Task: estimate the PBEsol result for CdHgZn3Te5 (R3m).
Answer: lowest ω_opt(Γ) (< 0 if imaginary) 19.09 1/cm

Task: estimate the PBEsol result for Sc2AuAl3 (P63/mmc).
Answer: lowest ω_opt(Γ) (< 0 if imaginary) 64.74 1/cm

Q: What does PBEsol give for BaPSc (P4/nmm)?
A: The lowest ω_opt(Γ) (< 0 if imaginary) is 52.68 1/cm.

Task: estimate the PBEsol result for Pd3Se2 (R32).
Answer: lowest ω_opt(Γ) (< 0 if imaginary) 121.3 1/cm

Task: estimate the PBEsol result for KRuPb2O6 (P21/c).
Answer: lowest ω_opt(Γ) (< 0 if imaginary) -46.84 1/cm

Task: estimate the PBEsol result for Ti6Al2C (Fm-3m).
Answer: lowest ω_opt(Γ) (< 0 if imaginary) 113.2 1/cm

Q: What does PET-OMat-S (machine-learned potential) give for Ga2GeMgN4 (I-42m)?
A: The lowest ω_opt(Γ) (< 0 if imaginary) is 196.8 1/cm.

Q: What does PET-MAD-S 1.6 (machine-learned potential) give for Pd4Sc5Zn (P4/mmm)?
A: The lowest ω_opt(Γ) (< 0 if imaginary) is 48.39 1/cm.